{"formula": "CsK₂Li₃Se₃O₁₂", "sg": "Imm2", "xc": "SCAN+rVV10", "remark": "doubtful: it includes the strain energy of another functional's geometry", "energy of mixing from CsLiSeO4 and KLiSeO4 in the F-43m structure [meV/atom]": -3.880}